DFT results

We ran r²SCAN on Ca2Rh3In (space group R-3m) (remark: metallic, and in good metals electrons carry most of the heat) and found that its bulk over shear modulus is 2.52, its longitudinal sound speed is 4.81 km/s, its transverse sound speed is 2.45 km/s, its mean sound speed is 2.75 km/s, its Debye temperature is 306 K and its minimum lattice thermal conductivity is 0.76 W/(m K).